Crystal; Symmetry; Theory; Peak directionally averaged thermoelectric power factor for electrons, predicted by a model fit to full matrix elements [μW/(cm K²)]
MgSnN2; Pna21; a model fitted to full electron-phonon transport (PBEsol, on bands fitted to HSE06's); 11